Computed values

HISS gives the Cl_O defect in amorphous InGaZnO4 (fourfold O site in the pristine host, with Zn at 1.91 Å and In at 2.16, 2.16 and 2.29 Å) (remark: a learned potential made the glass; not checked against measurements; one site in one model) an O vacancy filling energy relative to ½Cl2 (q = 0 empty, q = +1 filled, EF at the CBM, negative if exothermic) of -1.05 eV and an O vacancy filling energy relative to ½Cl2 (q = +2 empty, q = +1 filled, EF at the CBM, negative if exothermic) of -2.61 eV.